DFT results

Q: What does DFT (PBEsol) give for TiWN (P3m1)?
A: The K$_0$ is 274 GPa.